Simulation summary

The etch step (*Si)3Si(CH3) + H2O(g) → (*Si)2Si(CH3)(OH) + *SiH (H2O breaking the Si-Si back bond) on CH3-Si(111) (every atop Si site bearing one CH3) (1.15 nm² slab model) was studied in r2SCAN+rVV10 (remark: its k-points omit Γ, so the gap may be too wide), where its highest occupied level of the slab (before the step, relative to vacuum) equals -4.10 eV and its lowest unoccupied level of the slab (before the step, relative to vacuum) equals -2.71 eV.
The etch step (*O)2ZrF2 + H2O(g) → (*O)ZrF2(OH)···*OH (H2O adding across the Zr-O back bond; once the site has reacted with 1 HF; Zr in place of the reacting Si atom; the site also has a dative bond to *OH) on single-silanol-terminated (101) surface of α-cristobalite SiO2 with a hydroxyl density of 4.9 nm⁻² (1.63 nm² slab model) was studied in r2SCAN+rVV10, where its highest occupied level of the slab (before the step, relative to vacuum) equals -8.28 eV, its lowest unoccupied level of the slab (before the step, relative to vacuum) equals -2.11 eV and its change in the cell's outward dipole (at the transition state, from the surface before the step) equals -0.02 e Å.
A full inhibitor layer of butyltrihydroxysilane (bound by Si(nBu)(OH)3 + NH2* → SiC4H11O3* + NH3) on a-Si3N4 slab terminated by NH2 (4.3 nm⁻²) and NH (4.3 nm⁻²) (inhibitor coverage 3.4 nm⁻² (molecules), 1.16 nm² cell) was studied in r2SCAN+rVV10 (remark: one patch of a glass that a learned potential made; the slab has a lower form), where its highest occupied level of the slab (relative to vacuum) equals -5.67 eV and its lowest unoccupied level of the slab (relative to vacuum) equals -1.53 eV.